Crystal, System, Method, Remark, log10 of the uptake rate ratio of Co(0001) to SiOCH at 250 °C, log10 of the uptake rate ratio of Co(0001) to SiOCH at 350 °C
"bare Co(0001) versus methylated amorphous SiO2 (a model of SiOCH), with 2.8 Si-CH3 and 1.4 OH per nm²", "initial uptake of bis(ethylcyclopentadienyl)ruthenium after the inhibitor aniline (100 Pa; a layer with a one-molecule gap in each cell wherever it stays), precursor at 10 Pa", transition-state theory on r2SCAN+rVV10 (no better than guessing on published processes), "this method missed its lab check on sticking probabilities; first steps on ideal surfaces, not a film's selectivity; one patch of a glass that a learned potential made; the slab may have a lower form; this approach missed its lab check on selectivity; uptake on Co(0001) may be too high; uptake on SiOCH is rough", 18.6, 15.5